First-principles data

ZrSnHf2Si2O12 (C2, #5), -2% uniaxial deformation along [010] | PBE | average electron effective mass: 0.91 m0
MgZnGe2O6 (Cm, #8) | PBEsol | average electron effective mass: 0.23 m0
ScInO3 (R32) | r2SCAN | average electron effective mass: 0.37 m0
orthorhombic magnesium germanium nitride (Pna21, #33), (001)-plane biaxial strain: -2.25% | TPSS | average electron effective mass: 0.24 m0
TiSn3O6 (P4/mmm, #123), using the TiPb3O6 cell parameters | LDA (remark: doubtful) | average electron effective mass: 0.69 m0
PbZnSe2 (P3m1, #156) | PBEsol | average electron effective mass: 0.35 m0
Ag2AlGaS4 (I-4) | LDA | average electron effective mass: 0.17 m0
Pb6SeTe5 (P-3m1), -2% uniaxial strain along [11-20] | r2SCAN | average electron effective mass: 0.15 m0
CsKHCl (P4mm, #99), -1.2% uniaxial deformation along [001] | optB88-vdW | average electron effective mass: 0.83 m0
Si2GeO6 (C222, #21), (100)-plane biaxial strain: +2.4% | PBEsol | average electron effective mass: 0.53 m0
scandium tantalate (Cmc21, #36) | r2SCAN (remark: doubtful) | average electron effective mass: 2.11 m0
NaZnCO3F (P-6m2, #187) | vdW-DF-cx | average electron effective mass: 0.42 m0